CaSc2S4 (Pnma) was studied in r2SCAN meta-GGA, where its D_calc equals 2.95 g/cc, its decomposition energy (negative if stable) equals -4 meV per atom and its atomisation energy per atom equals 5.41 eV/atom.

Within r2SCAN+rVV10, the (102) facet of BaZnAsF (P4/nmm) is found to have an ionization potential (IP) of 3.44 eV.